Calculated properties

Within r2SCAN+U, rhombohedral ReU3Cs2O12 in R-3m, no. 166 is found to have a formation energy from the elements of -2.89 eV per atom. monoclinic C8H24N7Ta in C2/m, no. 12 was studied in r2SCAN+rVV10, where its formation energy from the elements equals -0.15 eV per atom. BaCu2RhF8 in C2/m was studied in DFT (r2SCAN), where its formation energy from the elements equals -2.25 eV per atom. Within DFT (r2SCAN), hexagonal SnIn4Mg in P-6m2, no. 187 is found to have a formation energy from the elements of 0.03 eV per atom. Within DFT (r2SCAN), monoclinic Sn2Sc8Te in C2/m, no. 12 is found to have a formation energy from the elements of -0.51 eV per atom. tetragonal WNa2S4 in I-42m, no. 121 was studied in r2SCAN+rVV10, where its formation energy from the elements equals -0.93 eV per atom. Within r2SCAN+U, orthorhombic SnFeNiO4 in Imma, no. 74 is found to have a formation energy from the elements of -1.61 eV per atom. Within r2SCAN+rVV10, Eu(SH)I in P63mc is found to have a formation energy from the elements of -1.36 eV per atom. triclinic C18H20O2 in P-1, no. 2 was studied in r2SCAN+rVV10, where its formation energy from the elements equals -0.16 eV per atom. Within DFT (r2SCAN), hexagonal SnAl5SrBa4 in P-6m2, no. 187 is found to have a formation energy from the elements of -0.45 eV per atom. La3Cu2Ag in P4/mmm was studied in DFT (r2SCAN), where its formation energy from the elements equals -0.16 eV per atom. Within r2SCAN+rVV10, trigonal U2H2I3Br in P3m1, no. 156 is found to have a formation energy from the elements of -1.12 eV per atom.